Computed values

rev-vdW-DF2 predicts that monoclinic GePSe$_3$ (C2/m) has a calculated VBM–CBM gap of 0.63 eV.

GGA-PBEsol predicts that rhombohedral CdGeO$_3$ (R-3c) has a θ$_D$^el of 538.8 K.

r2SCAN meta-GGA gives orthorhombic MoCrO$_6$ (Amm2) (under biaxial strain of -0.75% in the (001) plane) a m$_h$* (harmonic average over directions) of 1.528 m_0, a strain energy per atom of 0.952 meV/atom and a mean in-plane normal stress in the tension-positive convention of -1.294 GPa.

PET-OMAD-S+D3(BJ) (machine-learned potential) gives trigonal GaAlN$_2$ (P3m1) (at 20 GPa) a cell volume per atom of 9.9 Å3/atom.